When BiNi3O6 (R-3m) is calculated with r2SCAN+U+rVV10, the magnetization M is 0.0 Bohr magnetons per atom.